DFT results

At the a constant relaxation time in r2SCAN with spin-orbit coupling level, Cu$_{2}$ZnSiTe$_{4}$ in Pmm2 (temperature: 600, doping: 20) shows a constant-relaxation-time thermoelectric power for 10²⁰ electrons/cm³ at 600 K of -40 uV/K and a constant-relaxation-time thermoelectric power for 10²⁰ holes/cm³ at 600 K of -8 uV/K.